Calculated properties

According to hybrid DFT (HSE06), Zn on Si's site near the interface of amorphous SiO2 on amorphous InGaZnO4 (model 2) (1.9 Å into the amorphous SiO2 from interface 2, at a site bonded to 4 O) (remark: one site in one model; a metastable level; includes a wider rearrangement of the stack; not converged with the cell's size; this method missed its lab check) has a vertical level above valence band of amorphous InGaZnO4 (charge -1 to -2) of 3.18 eV, a relaxation energy after the vertical transition (charge -1 to -2) of 1.66 eV, a vertical level above valence band of amorphous InGaZnO4 (charge -2 to -1) of 0.43 eV, a relaxation energy after the vertical transition (charge -2 to -1) of 1.09 eV and a mass-weighted displacement ΔQ between the charge states (-1/-2) of 4.2 amu^½ Å.